Q: What does r2SCAN+rVV10 give for initially unpassivated cubic TaN(100) with oxygen adsorbed to an areal density of 1.3 atoms/nm² (surface area of 0.77 nm² per cell) (remark: a rebuilt layer, which a real surface needn't reach; from a provisional projection; the starting surface has a lower form)?
A: The mean O-Ta ICOHP for added O bonded to 1 Ta is -12.53 eV and the ⟨ICOBI⟩(O–Ta), added O, CN_Ta = 1 is 1.99.